Rb2SiS3 (C2/m), B substituting for Si, 1 in 6 / PBEsol (remark: doubtful) / computed largest energy gap near the Fermi level: 1.864 eV
LiAl3Cu12 (Im-3m, no. 229) / r²SCAN / mass density: 7.365 g/cc / average nearest-neighbor distance: 2.565 angstrom / a: 7.265 angstrom / average distance d_avg from Li to the 12 nearest atoms: 2.565 angstrom / average distance d_avg from Al to the 12 nearest atoms: 2.570 angstrom
Au14ZnIn (P4/mmm), neutral B interstitial, 32-atom cell / vdW-DF-C09 / density of states N(E) averaged over approximately EF ± 0.4 eV: 0.295 states/eV per atom
GaTaO4 (Pbcn, no. 60) / HSE06 / a: 4.500 angstrom / cell parameter along the b axis: 11.58 angstrom / c lattice constant: 4.847 angstrom / mass density: 8.273 g/cc / average nearest-neighbor distance: 1.934 angstrom / minimum interatomic distance: 1.909 angstrom
Sc2Zr2N3, (001)-oriented film, thickness: approx. 11 Å, indexing: ordered cell, substitution: Ti for outermost Zr / r²SCAN / density of states N(E) averaged over approximately EF ± 0.2 eV: 0.380 states/eV per atom / spin polarization ratio near the Fermi energy: 15.34 % / highest spin magnetic moment among all atomic sites: 0.719 μ_B
Ag3Cu(10-10) surface (P63/mmc, no. 194), 9.7 Å thick film / SG4 / specific surface energy: 1.12 J m⁻²
AgCd2AlO4 (I-42m, no. 121) / MACE-MPA-0 (machine-learned potential) / bulk modulus B: 95 GPa
ZnSnBi2(110) surface (I-42d, no. 122), 9.1 Å thick film / optB86b-vdW / work function: 4.40 eV
BeCdSe2(100) surface (Pna21, no. 33), 6.7 Å thick film / HSE06 / computed min. direct gap: 3.008 eV
Au2CuPbTe4 (Fmm2, no. 42) / PBEsol / density of states N(E) averaged over approximately EF ± 0.4 eV: 0.527 states/eV per atom
Mg2Pd3Sn(10-10) surface (P-3m1, no. 164), 15.6 Å thick film / HSE06 / computed band gap: 0.00 eV
LiNbO3-type ZnGeO3, Co_Zn, 1 of 8 replaced / HSE06 (remark: doubtful: it includes the strain energy of another functional's geometry) / energy of substitution: -0.13 eV